r2SCAN predicts that CuAgZnSiS₄ (I4̄) has an energy of mixing from Cu2ZnSiS4 and Ag2ZnSiS4 in the I-4 structure of 0.426 meV/atom.